First-principles data

* rock-salt ScSe, (110) surface plane, 15.3 Å film: DFT (PBEsol) mean density of states in a window of roughly ±0.2 eV centred on E$_F$ 0.655 states/eV per atom
* rhombohedral Y$_2$Sc$_4$AlN$_7$ (#166), Y$_{Sc}$ (q = 0) defect (site 1 of 2), 42-atom cell: DFT (PBEsol) calculated HOMO-LUMO energy gap ΔE$_{HL}$ 0.000 eV
* tetragonal Sc$_3$Ni$_2$Ga (#123): DFT (PBEsol) elastic stiffness c33 152.7 GPa, elastic stiffness c44 59.65 GPa, polycrystalline Poisson's ratio ν (Hill average) 0.289, v$_L$ (polycrystal) 5.670 km s⁻¹, polycrystalline shear wave velocity 3.089 km s⁻¹, Debye characteristic temperature from elastic data 405.2 K
* hexagonal LiO (#187): HSE06 hybrid DFT unit-cell edge length a 3.101 Å, unit cell dimension c 3.941 Å, ρ 2.322 g/cm3, average nearest-neighbor distance 1.774 Å, minimum interatomic distance 1.494 Å; vs expt.: LiO (P63/mmc): density 2.36 g/cm³ (given as specific gravity)
* Ba3HfTi2O9 (P-3m1), neutral Ti vacancy, 30-atom cell: DFT (PBEsol) total spin magnetic moment of the cell 4 Bohr magnetons, max. atomic spin moment m$_s$ 0.554 Bohr magnetons
* CuIrS2 (P21/m): DFT (PBEsol) unit-cell edge length a 6.170 Å, cell length b 3.559 Å, unit cell dimension c 6.836 Å, ρ 7.424 g/cm3, average nearest-neighbor distance 2.194 Å, interaxial angle β in the conventional cell 107.6 degrees
* monoclinic Sc$_4$ZnPt$_7$ (#5), far pair: DFT (PBEsol) mean density of states in a window of roughly ±0.4 eV centred on E$_F$ 0.341 states/eV per atom
* orthorhombic AlB$_2$P$_2$As (#36), v$_{P}$ (q = 0) defect (next to 2 B), 72-atom cell: r2SCAN+D3(BJ) total spin magnetic moment of the cell 1 Bohr magnetons, max. atomic spin moment m$_s$ 0.317 Bohr magnetons
* tetragonal TaNbC$_2$ (#141), (001) surface plane, 8.9 Å film: vdW-DF work function φ 3.46 eV
* tetragonal RbKCaH$_4$ (#107), (100) surface plane, 6.6 Å film: r2SCAN meta-GGA E$_{vac}$ − E$_{CBM}$ 0.57 eV
* tetragonal Rb$_2$CdCl$_2$Br$_2$ (#139), Cu$_{i}$ (q = 0) defect, 35-atom cell: DD-r2SCANH (remark: doubtful: the k-mesh, or the interpolation on it, may be too coarse) calculated largest gap near E$_F$ 3.145 eV
* cubic perovskite SrSiO$_3$, Ge$_{Si}$ defect, 1 in 8: TPSSh calculated largest gap near E$_F$ 3.560 eV, calculated HOMO-LUMO energy gap ΔE$_{HL}$ 3.560 eV
* Ba2ZnNAs (P21/m), (010) surface, 8.3 Å film: HISS E$_{vac}$ − E$_{VBM}$ 3.32 eV
* Ba3Zn2P4 (C2/m), Ga substituting for Zn, 1 in 8: PET-OMat-S (machine-learned potential) ΔE$_{sub}$ 0.29 eV
* orthorhombic AgCNS (#58), Bi$_{Ag}$ defect, 1 in 8: DFT (PBEsol) ΔE$_{sub}$ 1.34 eV
* tetragonal Mg$_2$AgAlTe$_4$ (#121), Sb$_{Te}$ defect, 1 in 20: r2SCAN+rVV10 total spin magnetic moment of the cell 1 Bohr magnetons, max. atomic spin moment m$_s$ 0.260 Bohr magnetons
* trigonal WCoNi$_2$Si$_5$ (#156): vdW-DF-cx (remark: doubtful: it includes the strain energy of another functional's geometry) E$_f$ -0.28 eV/atom
* BaMgPF (P4/nmm): HSE06 hybrid DFT E$_f$ -2.21 eV/atom
* Rh (R-3m), (0001) surface, 13.1 Å film: DFT (PBEsol) mean density of states in a window of roughly ±0.2 eV centred on E$_F$ 1.699 states/eV per atom
* cubic MgV$_4$S$_8$ (#216), (001) surface plane, 4.9 Å film: HISS magnetic moment per atom 0.46 μ_B/atom
* tetragonal Ti$_2$IrGe$_2$ (#128): r2SCAN meta-GGA unit-cell edge length a 6.415 Å, unit cell dimension c 7.421 Å
* rhombohedral SnGeSeTe (#160), (11$\bar{2}$0) surface plane, 8.4 Å film: r2SCAN meta-GGA average nearest-neighbor distance 2.692 Å, slab thickness between the outermost nuclei 6.329 Å, minimum interatomic distance 2.632 Å
* monoclinic WMo$_9$Ge$_6$ (#5), Nb$_{Mo}$ defect (6-fold site), 1 in 18: DFT (PBEsol) mean density of states in a window of roughly ±0.4 eV centred on E$_F$ 0.667 states/eV per atom
* triclinic Sn$_2$Si$_5$ (#1), B$_{Si}$ defect (site 10 of 10), 1 in 20: HSE06 hybrid DFT (remark: doubtful) ΔE$_{sub}$ 0.78 eV